Calculated properties

hexagonal Y<sub>2</sub>PtSi<sub>3</sub> in No. 191, hafnium-for-yttrium substitution (next to 12 Si), substitution level 1/8 / SCAN (remark: doubtful: it includes the strain energy of another functional's geometry) / energy of substitution: 1.6 eV
monoclinic CuGa<sub>5</sub>Te<sub>8</sub> in No. 5, antimony-for-tellurium substitution (site 1 of 4), substitution level 1/24 / PET-MAD-S 1.6 (machine-learned potential) / energy of substitution: 0.8 eV
La9Al3O2 in P-3m1, F substituting for O, 1 in 4 / optPBE-vdW (remark: doubtful: it includes the strain energy of another functional's geometry) / energy of substitution: 1.0 eV
orthorhombic Ga<sub>5</sub>AlN<sub>6</sub> in No. 25, germanium-for-gallium substitution (site 1 of 3), substitution level 1/20 / PET-OMat-S (machine-learned potential) / energy of substitution: 0.6 eV
monoclinic Ag<sub>3</sub>BiSe<sub>4</sub> in No. 12, antimony-for-selenium substitution (next to 4 Ag and 2 Bi), substitution level 1/16 / PET-MAD-S 1.6 (machine-learned potential) / energy of substitution: 0.6 eV
tetragonal Ti<sub>2</sub>Mo in No. 139, hafnium-for-titanium substitution, substitution level 1/18 / r²SCAN+SOC / energy of substitution: 0.1 eV
monoclinic Tl<sub>2</sub>ReBr<sub>6</sub> in No. 12, tellurium-for-bromine substitution (site 1 of 2), substitution level 1/24 / PET-OMat-S (machine-learned potential) (remark: not the ground state; doubtful: it includes the strain energy of another functional's geometry) / energy of substitution: 1.6 eV
hexagonal Ti<sub>5</sub>Si<sub>3</sub> in No. 193, carbon-for-silicon substitution, substitution level 1/12 / r2SCAN / energy of substitution: 1.8 eV
orthorhombic BaIn<sub>2</sub>S<sub>2</sub>Se<sub>2</sub> in No. 66, arsenic-for-sulfur substitution, substitution level 1/8 / LDA (remark: doubtful: it includes the strain energy of another functional's geometry) / energy of substitution: 2.5 eV
trigonal TiCoSi in No. 157, tungsten-for-silicon substitution (next to 6 Co and 3 Ti), substitution level 1/9 / r2SCAN / energy of substitution: 3.3 eV
hexagonal Sc<sub>5</sub>Ge<sub>3</sub> in No. 193, zirconium-for-scandium substitution (8-fold site), substitution level 1/20 / r2SCAN / energy of substitution: 0.3 eV
orthorhombic La<sub>5</sub>Ru<sub>2</sub>Zn in No. 69, barium-for-lanthanum substitution (3-fold site), substitution level 1/20 / r2SCAN / energy of substitution: 0.7 eV
Sc2InN3 in P4/mmm, Se substituting for N (next to 1 In and 5 Sc), 1 in 24 / r²SCAN+D3(BJ)-ATM / energy of substitution: 3.0 eV
SrN in C2/m, P substituting for N (6-fold site), 1 in 16 / SevenNet-l3i5 (machine-learned potential) / energy of substitution: -0.4 eV
wurtzite ZnS in No. 186, zirconium-for-zinc substitution, substitution level 1/18 / HSE06 (remark: doubtful: it includes the strain energy of another functional's geometry) / energy of substitution: 1.0 eV
CdGeP<sub>2</sub> chalcopyrite, bismuth-for-phosphorus substitution, substitution level 1/16 / vdW-DF (remark: doubtful: it includes the strain energy of another functional's geometry) / energy of substitution: 1.1 eV